Compound, Symmetry, Functional, Computed bandgap energy [eV]
Ba3Sr4O7, R-3m, HSE06, 4.0